Crystal; Space group; Case; Functional; Result
Ta3AlC2 MAX phase; -; -; DFT (PBE); heat of formation -0.6 eV per atom
HfTaSe4; P-3m1; [11-20]–[0001] shear strain: +1.2%; rev-vdW-DF2; "mean NN distance 2.638 angstrom; shortest Ta–neighbor distance in the first coordination shell 2.627 angstrom; longest Ta–X distance (X = first-shell neighbor) 2.629 angstrom"
WPt; Pmma; using the WAg cell parameters; DFT (r2SCAN); "N(E) within ~0.2 eV of EF 0.528 states/eV per atom; average Fermi velocity 4.871 10⁵ m/s"
BaSrF2Cl2; Imma; uniaxially strained by +1.5% along [001], zero transverse strain; DFT (r2SCAN); calculated direct band gap 6.207 eV